Computed values

Calculations on KTP-type RbSnO(AsO4) with HSE yield a calculated band gap of 4.25 eV. Calculations on CuMnO2 (C2/m) with HSE yield a calculated band gap of 2.07 eV.